## InAlPSb (Cm, No. 8)
PET-OMAD-S (machine-learned potential) results
K0: 57 GPa

## LiAl₃As₂Se₂ (P4̄m2, No. 115)
PBEsol results
K0: 52 GPa

## Mg₂Cd₃S₂Te₃ (Imm2, No. 44)
PBEsol results
K0: 45 GPa

## Heusler FeCo₂Sn (Fm3̄m, No. 225)
PBEsol results
K0: 180 GPa

## Ga5P2As3 (C2)
PBEsol results
K0: 75 GPa

## MoNi5 (P-62m)
HSE06 results
K0: 241 GPa

## Ti₄C₂GeAl (P6̄m2, No. 187)
PBEsol results
K0: 156 GPa

## Mg₃Ni₂Cu (Cmmm, No. 65)
PBEsol results
K0: 90 GPa